First-principles data

r²SCAN+rVV10 run on perovskite cell of 8 BaZrO3 units with 1 of its zirconium atoms replaced by silicon, stress-free, space group Cm, pseudocubic axes a ≤ b ≤ c (remark: not checked against measurements; its symmetry isn't settled) finished: unit-cell dimension a = 4.149 Å, cell length b = 4.149 Å, length of lattice vector c = 4.149 Å, volume per formula unit = 71.43 Å^3, average M–X–M angle between connected octahedra = 177.2 deg